Simulation summary

Fm-3m Pd(100) on Fm-3m CaF2(111) / r2SCAN+rVV10 with HSE06 band edges (remark: this method failed a lab check: a barrier's change between two metals on one substrate) / n-type Schottky barrier: 4.19 eV / p-type Schottky barrier: 5.31 eV
Ni$_2$P/6H-SiC(0001) interface / r2SCAN with HSE06 band edges (remark: this method failed its lab check) / n-type Schottky barrier: 1.36 eV / p-type Schottky barrier: 1.55 eV
HfO$_2$(110) (Fm$\bar{3}$m) on W(110) (Im$\bar{3}$m) / r2SCAN+rVV10 (remark: this method missed its lab check) / out-of-plane ε$_∞$ of the film: 4.93
a-Ho$_{0.7}$Ta$_{0.3}$O$_{1.8}$/GaN interface / r2SCAN (remark: a learned potential made the glass) / dielectric film density: 8.440 g/cm3 / gate dielectric optical permittivity ε$_{opt}$: 3.940
a-La$_{0.9}$Mg$_{0.1}$O$_{1.45}$/GaN interface / dielectric-dependent PBE0 (remark: a learned potential made the glass) / calculated electronic band gap of the insulating layer: 5.163 eV
CdS(100) (F$\bar{4}$3m)/ZnSnAs$_2$(100) (I$\bar{4}$2d) interface, lattice match 2 / r2SCAN+rVV10 (remark: not checked against measurements) / valence-band offset (film minus the substrate): -1.01 eV / conduction-band offset (film minus the substrate): 0.22 eV
Pd$_2$Si(0001) (P$\bar{6}$2m)/InGaO$_3$(0001) (P6$_3$/mmc) / r2SCAN+rVV10 with HSE06 band edges (remark: this method failed a lab check: a barrier's change between two metals on one substrate) / n-type Schottky barrier: -0.01 eV / p-type Schottky barrier: 3.31 eV
crystalline CdMo–a-Al$_2$O$_3$ interface / r2SCAN (remark: a learned potential made the glass; this method failed its lab check) / Φ$_m$,eff: 3.696 eV
TiC(100) (Fm$\bar{3}$m) on ZnGa$_2$O$_4$(100) (Fd$\bar{3}$m) / r2SCAN+rVV10 / d$_{min}$ (film–substrate): 2.02 Å / potential step due to the interface dipole: -0.80 eV
C49-TiSi2 on ZnSe(001) / r2SCAN / energy per unit interface area: -0.09 J m-2
junction between BiLuO$_3$ and LaScO$_3$ on BiLuO$_3$(001) / a dielectric-dependent hybrid with spin–orbit coupling / valence-band offset (first layer minus the second layer): 0.865 eV / calculated band gap E$_g$ of the first layer: 3.557 eV / calculated band gap E$_g$ of the second layer: 5.973 eV
MgF$_2$(100) (P4$_2$/mnm) on HfN(100) (Fm$\bar{3}$m) / r2SCAN+rVV10 (remark: this method missed its lab check) / out-of-plane ε$_∞$ of the film: 1.96
film of Al(001) on FeB-structured HfSi(111) / r2SCAN+rVV10 / interfacial work of separation: 2.46 J m-2 / work of adhesion (capped at twice the metal surface energy): 2.39 J m-2 / contact angle: 0 deg / interfacial distance: 1.47 Å
Hf$_5$Ge$_3$(10$\bar{1}$0) (P6$_3$/mcm) on Pb$_2$ZrTiO$_6$(100) (I4mm) [perovskite (110)] / r2SCAN+rVV10 (remark: this method failed a lab check: work of separation) / interfacial work of separation: 3.47 J m-2
CuHf on amorphous HfO2 / r2SCAN with HSE06 band edges (remark: a learned potential made the glass; doubtful) / p-type Schottky barrier: 4.34 eV
WSi$_2$/Si(110) interface, with segregated Y / r2SCAN / energy per unit interface area: 1.16 J m-2